Calculated properties

HoMnIn4 (Pmma, no. 51) by DFT (PBE) => volume per atom 23.1 Å3/atom
MnFe2Co (C2/m, no. 12) by SevenNet-0 (machine-learned potential) (remark: doubtful: it relaxed to a cell whose proportions differ from the given one's by over 8%) => volume per atom 11.0 Å3/atom
YAu2Tl (Fm-3m, no. 225) by DFT (r2SCAN) => volume per atom 21.8 Å3/atom
BaSnNb2O6 (P4/mmm), -1% biaxial strain in the (001) plane by DFT (PBEsol) => volume per atom 13.1 Å3/atom